First-principles data

According to r2SCAN, SbNbO4 (space group P-1, No. 2) (on the lattice of AsNbO4) has an εs of 27.8.
At the PBEsol level, lithium scandium oxide (LiScO2) (space group Pnma, No. 62) shows an εs of 11.3.